Calculated properties

HSE06 ΔSCF on r2SCAN+rVV10 geometries gives an F atom (bonded to C; accepting an H bond from O; one of 2 alike) of intact adsorbed CF2 on surface-hydroxylated (0001) α-Al2O3 (areal density of bridging OH = 15.3 nm⁻²) (adsorption density 0.73 nm⁻²) (remark: its lab check passed, but had no case like this) a core-level F 1s binding energy (from the vacuum level of the adsorbate-free surface, calibrated to one measured line) of 690.54 eV.
PBEsol ΔSCF on r2SCAN+rVV10 geometries predicts that an F atom (bonded to Si of the surface) of reacted XeF2 (split into FHOXe (with OH from the slab, with no bond to the surface) and F (on Si)) on α-cristobalite SiO2(101) surface with 4.9 single silanol groups per nm² (adsorption density 0.61 nm⁻²) (remark: its lab check passed, but had no case like this; other products may be lower) has a core-level F 1s binding energy (from the vacuum level of the adsorbate-free surface, calibrated to one measured line) of 692.39 eV.